First-principles data

intermediate in the aqueous oxidation of the Ge-Ge bond of Ge(GeH3)(OH)F-GeH3 (a cluster model of germanium) by H2O2, 3 further explicit waters, etchant at 1 mol/L, multistep oxidation; at this point: adduct by ωB97M-V/SMD//B3LYP-D4 -> Wiberg bond order (WBO) of the germanium–germanium bond to the leaving group 0.91, IAO-derived charge of the germanium center 0.96 e, IAO partial charge of the leaving germanium atom 0.24 e
second transition state in the aqueous oxidation of the Ge-Ge bond of GeH(OH)2-GeH3 (a cluster model of germanium) by H2SO5, 3 further explicit waters, etchant at 1 mol/L, its parts already together, multistep oxidation; at this point: H transfer by ωB97M-V/SMD//B3LYP-D4 -> Wiberg bond order (WBO) of the germanium–germanium bond to the leaving group 0.93, IAO-derived charge of the germanium center 1.01 e, IAO partial charge of the leaving germanium atom 0.30 e
first transition state in the aqueous cleavage of the Ge-Ge bond of GeH2(GeH3)-GeH3 (a cluster model of germanium) by OH⁻, 4 further explicit waters, etchant at 1 mol/L, direct path with no adduct; at this point: Ge-O forms and Ge-Ge breaks by ωB97M-V/SMD//B3LYP-D4 -> Wiberg bond order (WBO) of the germanium–germanium bond to the leaving group 0.79, IAO-derived charge of the germanium center 0.34 e, IAO partial charge of the leaving germanium atom 0.06 e, WBI(Ge–O, forming) 0.25
first transition state in the aqueous oxidation of the Ge-Ge bond of Ge(OGeH3)3-GeH3 (a cluster model of germanium under its native oxide) by H2O2, 3 further explicit waters, etchant at 1 mol/L, multistep oxidation; at this point: Ge-O forms and 2 H transfers by ωB97M-V/SMD//B3LYP-D4 -> Wiberg bond order (WBO) of the germanium–germanium bond to the leaving group 0.89, IAO-derived charge of the germanium center 1.30 e, IAO partial charge of the leaving germanium atom 0.23 e, WBI(Ge–O, forming) 0.35
first transition state in the aqueous cleavage of the Ge-Ge bond of Ge(GeH3)3-GeH3 (a cluster model of germanium) by water (helped by NH3), 3 further explicit waters, etchant at 1 mol/L, direct path with no adduct; at this point: Ge-O forms, Ge-Ge breaks and 2 H transfers by ωB97M-V/SMD//B3LYP-D4 -> Wiberg bond order (WBO) of the germanium–germanium bond to the leaving group 0.60, IAO-derived charge of the germanium center 0.22 e, IAO partial charge of the leaving germanium atom -0.10 e, WBI(Ge–O, forming) 0.35
the second transition state in the aqueous cleavage of the Ge-Ge bond of Ge(GeH3)2(OH)-GeH3 (a cluster model of germanium) by HF with H3O⁺, 3 further explicit waters, etchant at 1 mol/L, its parts already together, associative path; at this point: Ge-Ge breaks by ωB97M-V/SMD//B3LYP-D4 -> Wiberg bond order (WBO) of the germanium–germanium bond to the leaving group 0.17, IAO-derived charge of the germanium center 0.87 e, IAO partial charge of the leaving germanium atom -0.34 e
first intermediate in the aqueous cleavage of the Ge-Ge bond of Ge(GeH3)(OH)2-GeH3 (a cluster model of germanium) by OH⁻, 6 further explicit waters, etchant at 1 mol/L, associative path; at this point: adduct by ωB97M-V/SMD//B3LYP-D4 -> Wiberg bond order (WBO) of the germanium–germanium bond to the leaving group 0.92, IAO-derived charge of the germanium center 0.92 e, IAO partial charge of the leaving germanium atom 0.22 e